Crystal, Symmetry, Theory, Density [g/cc], Energy above the convex hull of competing phases [meV per atom], Cohesive energy E_c [eV per atom], Density of states at the Fermi level [per eV per atom]
ThAuSi, P-6m2, r2SCAN+rVV10, 11.48, -23, 5.84, 0.77